Calculated properties

Within DFT-r2SCAN, Ti₃Mo₂Zn in Cmmm is found to have a mean Bader basin volume (Ti) of 10.8 Å³, a mean Bader basin volume (Mo) of 21.3 Å³ and a mean Bader basin volume (Zn) of 18.3 Å³. C18H20N2Se2 in P-1 was studied in r2SCAN+rVV10, where its mean Bader basin volume (C) equals 10.3 Å³, its mean Bader basin volume (H) equals 6.6 Å³, its mean Bader basin volume (N) equals 14.8 Å³ and its mean Bader basin volume (Se) equals 26.9 Å³. Within DFT-r2SCAN, MnAl₆Si₂ in P6̄2m is found to have a mean Bader basin volume (Mn) of 26.5 Å³, a mean Bader basin volume (Al) of 9.4 Å³ and a mean Bader basin volume (Si) of 28.0 Å³. Ni₇Pt₅ in Pmmm was studied in DFT-r2SCAN, where its mean Bader basin volume (Ni) equals 10.3 Å³. Within DFT-r2SCAN, ZrAuZn in P6̄m2 is found to have a mean Bader basin volume (Zr) of 14.8 Å³, a mean Bader basin volume (Au) of 22.8 Å³ and a mean Bader basin volume (Zn) of 15.4 Å³. Within DFT-r2SCAN, Co₄Ga in P1̄ is found to have a mean Bader basin volume (Co) of 11.3 Å³ and a mean Bader basin volume (Ga) of 11.8 Å³. Within DFT-r2SCAN, K₃Os₂P₃ in P2₁/m is found to have a mean Bader basin volume (K) of 21.6 Å³, a mean Bader basin volume (Os) of 20.5 Å³ and a mean Bader basin volume (P) of 28.1 Å³. Within r2SCAN+rVV10, C₁₀H₁₁N₃O₂ in P1̄ is found to have a mean Bader basin volume (C) of 9.3 Å³, a mean Bader basin volume (H) of 6.3 Å³, a mean Bader basin volume (O) of 16.4 Å³ and a mean Bader basin volume (N) of 14.0 Å³. Within r2SCAN+rVV10, C15H19ClN2Pd in P-1 is found to have a mean Bader basin volume (N) of 10.9 Å³, a mean Bader basin volume (H) of 6.3 Å³, a mean Bader basin volume (Pd) of 18.7 Å³, a mean Bader basin volume (C) of 10.3 Å³ and a mean Bader basin volume (Cl) of 31.1 Å³. Fr₂VCl₆ in I4/mmm was studied in r2SCAN+U+rVV10, where its mean Bader basin volume (Fr) equals 38.9 Å³, its mean Bader basin volume (V) equals 8.3 Å³ and its mean Bader basin volume (Cl) equals 30.4 Å³. Within DFT-r2SCAN, Nd₃Os₄Ge₁₃ in Pm3̄n is found to have a mean Bader basin volume (Nd) of 18.8 Å³, a mean Bader basin volume (Os) of 20.4 Å³ and a mean Bader basin volume (Ge) of 18.6 Å³. ZnFeP₂O₇ in P1̄ was studied in r2SCAN+U, where its mean Bader basin volume (Zn) equals 9.9 Å³, its mean Bader basin volume (Fe) equals 11.1 Å³, its mean Bader basin volume (P) equals 2.8 Å³ and its mean Bader basin volume (O) equals 14.3 Å³. Within DFT-r2SCAN, Mg₁₆Al₁₃ in Cm is found to have a mean Bader basin volume (Mg) of 8.1 Å³ and a mean Bader basin volume (Al) of 33.6 Å³. Within r2SCAN+rVV10, Na₃CeBi₃Se₈ in R3̄m is found to have a mean Bader basin volume (Na) of 9.7 Å³, a mean Bader basin volume (Ce) of 19.4 Å³, a mean Bader basin volume (Bi) of 23.4 Å³ and a mean Bader basin volume (Se) of 37.4 Å³. Within DFT-r2SCAN, La3IrGa in P-1 is found to have a mean Bader basin volume (La) of 27.1 Å³, a mean Bader basin volume (Ir) of 30.8 Å³ and a mean Bader basin volume (Ga) of 34.0 Å³. Within DFT-r2SCAN, Sr₂BiAlO₆ in P2₁/c is found to have a mean Bader basin volume (Sr) of 15.6 Å³, a mean Bader basin volume (Bi) of 11.7 Å³, a mean Bader basin volume (Al) of 3.3 Å³ and a mean Bader basin volume (O) of 13.2 Å³. Within DFT-r2SCAN, Y2TiRh5B2 in P4/mbm is found to have a mean Bader basin volume (Y) of 12.9 Å³, a mean Bader basin volume (Ti) of 10.2 Å³, a mean Bader basin volume (Rh) of 18.3 Å³ and a mean Bader basin volume (B) of 8.2 Å³. Mg₂FeGe₂ in C2/m was studied in DFT-r2SCAN, where its mean Bader basin volume (Mg) equals 6.6 Å³, its mean Bader basin volume (Fe) equals 16.9 Å³ and its mean Bader basin volume (Ge) equals 28.7 Å³. Within r2SCAN+rVV10, CsCaPS₄ in P2₁/m is found to have a mean Bader basin volume (Cs) of 37.9 Å³, a mean Bader basin volume (Ca) of 13.7 Å³, a mean Bader basin volume (P) of 9.8 Å³ and a mean Bader basin volume (S) of 31.4 Å³. Cs3CdBr5 in I4/mcm was studied in r2SCAN+rVV10, where its mean Bader basin volume (Cs) equals 38.6 Å³, its mean Bader basin volume (Cd) equals 20.8 Å³ and its mean Bader basin volume (Br) equals 42.9 Å³. Within DFT-r2SCAN, TiRhCu in Pnma is found to have a mean Bader basin volume (Ti) of 9.4 Å³, a mean Bader basin volume (Rh) of 18.9 Å³ and a mean Bader basin volume (Cu) of 13.0 Å³. Cs2SrCdSb2 in Pmc21 was studied in r2SCAN+rVV10, where its mean Bader basin volume (Cs) equals 37.1 Å³, its mean Bader basin volume (Sr) equals 21.8 Å³, its mean Bader basin volume (Cd) equals 27.1 Å³ and its mean Bader basin volume (Sb) equals 49.5 Å³. Within DFT-r2SCAN, TaVMo₆ in P4/mmm is found to have a mean Bader basin volume (Ta) of 14.8 Å³, a mean Bader basin volume (V) of 11.0 Å³ and a mean Bader basin volume (Mo) of 16.5 Å³. LiTl₃U₂Se₆ in C2/m was studied in r2SCAN+rVV10, where its mean Bader basin volume (Li) equals 4.4 Å³, its mean Bader basin volume (Tl) equals 30.6 Å³, its mean Bader basin volume (U) equals 20.8 Å³ and its mean Bader basin volume (Se) equals 33.8 Å³. Y₆CrSi₂S₁₄ in P1 was studied in DFT-r2SCAN, where its mean Bader basin volume (Y) equals 14.5 Å³, its mean Bader basin volume (Cr) equals 10.9 Å³, its mean Bader basin volume (Si) equals 5.3 Å³ and its mean Bader basin volume (S) equals 26.3 Å³. Hf₃NbIn₂ in Cmmm was studied in DFT-r2SCAN, where its mean Bader basin volume (Hf) equals 18.0 Å³, its mean Bader basin volume (Nb) equals 21.7 Å³ and its mean Bader basin volume (In) equals 24.9 Å³. Within DFT-r2SCAN, Sr2Pt4GaSn3 in P-4m2 is found to have a mean Bader basin volume (Sr) of 18.9 Å³, a mean Bader basin volume (Pt) of 26.9 Å³, a mean Bader basin volume (Ga) of 16.6 Å³ and a mean Bader basin volume (Sn) of 20.7 Å³. KPr(SeO4)2 in P21/c was studied in DFT-r2SCAN, where its mean Bader basin volume (K) equals 19.4 Å³, its mean Bader basin volume (Pr) equals 16.7 Å³, its mean Bader basin volume (Se) equals 8.3 Å³ and its mean Bader basin volume (O) equals 15.9 Å³. Tl2Ag5F12 in P-1 was studied in DFT-r2SCAN, where its mean Bader basin volume (Tl) equals 14.7 Å³, its mean Bader basin volume (Ag) equals 17.7 Å³ and its mean Bader basin volume (F) equals 13.6 Å³. Within r2SCAN+U, neptunite (KNa₂LiFe₂Ti₂Si₈O₂₄) is found to have a mean Bader basin volume (O) of 15.4 Å³. C₃H₁₆Cd₂N₂O₁₄S₃ in P1̄ was studied in r2SCAN+rVV10, where its mean Bader basin volume (N) equals 12.0 Å³, its mean Bader basin volume (H) equals 3.5 Å³, its mean Bader basin volume (Cd) equals 14.2 Å³, its mean Bader basin volume (C) equals 7.9 Å³, its mean Bader basin volume (S) equals 3.5 Å³ and its mean Bader basin volume (O) equals 15.6 Å³. Within DFT-r2SCAN, Au₄Zn₃Ga in I4/mmm is found to have a mean Bader basin volume (Au) of 20.1 Å³, a mean Bader basin volume (Zn) of 11.4 Å³ and a mean Bader basin volume (Ga) of 12.7 Å³.